Calculated properties

HSE06 hybrid DFT gives near-interfacial V_O defect with one N atom added, a-SiO₂ on a-InGaZnO₄ (0.8 angstroms inside the InGaZnO₄ (amorphous) from interface 1) (remark: one site in one model) a net spin polarization N↑ − N↓ in charge state +3 of 2 μB, a length of the shortest bond formed by the N atom, with O, charge state +3 of 1.204 angstrom, an IAO-based partial atomic charge on N at total charge +3 of -0.21 e and a largest local magnetic moment by Hirshfeld analysis, on O, charge state +3 of 0.83 μB.